Calculated properties

When the (01-15) face of PbHfO3 (lead hafnate) (#161) is calculated with r2SCAN, the surface energy γ is 1.16 J/m^2.
We ran r2SCAN+rVV10 on the (0001) Zr3C surface (#164) and found that its surface energy γ is 1.87 J/m^2.
We ran r2SCAN+rVV10 on the (001) surface of CsLa3SnTe3 (P21/m) and found that its surface energy γ is 0.43 J/m^2.
We ran r2SCAN+rVV10 on the (111) Sc4Zr9S24 surface (#12) (remark: may be polar) and found that its surface energy γ is 0.59 J/m^2.
We ran r2SCAN on the (331) Zr6Pd16Si7 surface (#225) and found that its surface energy γ is 1.80 J/m^2.
When the (001) PbSn3O8 surface (#10) is calculated with r2SCAN+rVV10, the surface energy γ is 1.54 J/m^2.
When the (111) Y2MnIr5B2 surface (#127) is calculated with r2SCAN, the surface energy γ is 2.11 J/m^2.
When the (01-1) surface of LaAlBr6 (P-1) is calculated with r2SCAN (remark: perhaps lowered by a distortion), the surface energy γ is 0.09 J/m^2.
We ran r2SCAN on the (10-14) Ga2Ti3O8 surface (#166) and found that its surface energy γ is 0.19 J/m^2.
When the (110) surface of Mg4TeSe3 (P-43m) is calculated with r2SCAN+rVV10, the surface energy γ is 0.56 J/m^2.
When the (10-10) surface of LuNi2Al3 (P6/mmm) (no spin) is calculated with r2SCAN, the surface energy γ is 1.63 J/m^2.
When the (101) surface of CaCoB2 (Pnma) is calculated with r2SCAN, the surface energy γ is 1.23 J/m^2.
We ran r2SCAN on the (11-3) TaMo5N9 surface (#8) and found that its surface energy γ is 2.14 J/m^2.
When the (100) In7SnCAs7S32 surface (#1) is calculated with r2SCAN+rVV10, the surface energy γ is 0.46 J/m^2.
When the (01-11) surface of La2Al3Si3 (P3m1) is calculated with r2SCAN, the surface energy γ is 1.04 J/m^2.
We ran r2SCAN on the (001) Ti2FeCo3GaGe surface (#129) and found that its surface energy γ is 2.40 J/m^2.
We ran r2SCAN+rVV10 on the (010) RuIrTe4 surface (#14) and found that its surface energy γ is 0.90 J/m^2.
When the (001) surface of CaHfO3 (P42mc) is calculated with r2SCAN, the surface energy γ is 1.46 J/m^2.
We ran r2SCAN on the (121) Y3Cu2Al9 surface (#71) and found that its surface energy γ is 1.43 J/m^2.
We ran r2SCAN on the (110) Mg17Zn12 surface (#217) and found that its surface energy γ is 0.75 J/m^2.
When the (0001) Sc4TaC4 surface (#166) is calculated with r2SCAN, the surface energy γ is 0.68 J/m^2.
We ran r2SCAN+rVV10 on the (110) chalcopyrite magnesium germanium phosphide surface and found that its surface energy γ is 0.94 J/m^2.
When the (111) Sc4Ru7As6 surface (#229) is calculated with r2SCAN, the surface energy γ is 1.61 J/m^2.
We ran r2SCAN on the (110) Bi13O20 surface (#195) (remark: perhaps lowered by a distortion) and found that its surface energy γ is 0.51 J/m^2.
We ran r2SCAN on the (211) Co3CuAl4 surface (#229) and found that its surface energy γ is 2.26 J/m^2.
We ran r2SCAN on the (310) HfW7 surface (#229) and found that its surface energy γ is 3.68 J/m^2.
We ran r2SCAN on the (170) CoZnB surface (#63) and found that its surface energy γ is 1.50 J/m^2.
We ran r2SCAN+rVV10 on the (110) Tl2InAlP4 surface (#82) and found that its surface energy γ is 0.80 J/m^2.
We ran r2SCAN on the (100) surface of Zr19Te20 (Pm) and found that its surface energy γ is 1.07 J/m^2.
We ran r2SCAN on the (101) Ag15CuGa8B8O32 surface (#82) and found that its surface energy γ is 0.55 J/m^2.
We ran r2SCAN+rVV10 on the (10-1) CsAgHfTe3 surface (#11) and found that its surface energy γ is 0.32 J/m^2.
We ran r2SCAN on the (001) Bi2TiO5 surface (#4) and found that its surface energy γ is 0.44 J/m^2.